DFT results

HfTaNbTiO8 (space group Cmm2, orthorhombic) was studied in r²SCAN (remark: doubtful: it includes the strain energy of another functional's geometry), where its excess enthalpy over a mechanical mixture of Cmm2 HfNb2TiO8 and Cmm2 HfTa2TiO8 equals -6.574 meV/atom.